Calculations on YLuGe₂O₇ (C2, monoclinic) with PBEsol yield a low-frequency dielectric constant of 11.
Calculations on CoSb2-type iridium pernitride with PBEsol0 yield a theoretical widest gap in the density of states around E_F of 1.934 eV and a theoretical electronic gap between occupied and empty levels of 1.934 eV.
With r2SCAN, we obtain for MgLuScB₆ (P6̄m2, hexagonal) a density of 5.546 g/cm^3, a mean distance to the closest neighbouring atom of 2.049 Å, a unit-cell edge length a of 5.460 Å, a c-axis lattice parameter of 3.584 Å, a Sc–neighbour distance averaged over the 12 closest atoms of 2.542 Å and a Lu–neighbour distance averaged over the 12 closest atoms of 2.563 Å.
Calculations on Cs₃FeBr₅ (I4/mcm, tetragonal) with r²SCAN+rVV10 yield a max. atomic spin moment m_s of 3.499 μ_B.
Calculations on a (110) slab of Ir₂PdGa₃ (P4/mmm, tetragonal) (4.1 Å film) with r2SCAN yield a mean distance to the closest neighbouring atom of 2.600 Å, a distance between the top and bottom atomic planes of the slab of 2.482 Å and a closest atom–atom distance of 2.570 Å.
Calculations on Sb₆SeS₅ (P1, triclinic) with rev-vdW-DF2 (remark: doubtful) yield a density of states N(E) averaged over approximately E_F ± 0.4 eV of 0.153 states/eV per atom.
With PBEsol, we obtain for Zn substituting for Cr (site 1 of 2) in MnCr2TiSe6 (R3) (1 in 6) a theoretical electronic gap between occupied and empty levels of 0.000 eV.
Experimentally, undoped MgWO4 (wolframite, P2/c) has a band gap of 4.06 eV (direct, optical absorption). With evGW@r²SCAN, we obtain for Sr_Mg in huanzalaite (magnesium tungstate) (25% Sr) (remark: doubtful: differences from other cells or methods may come from unequal k-meshes, smearings or other settings) a theoretical widest gap in the density of states around E_F of 6.128 eV and a theoretical electronic gap between occupied and empty levels of 6.128 eV.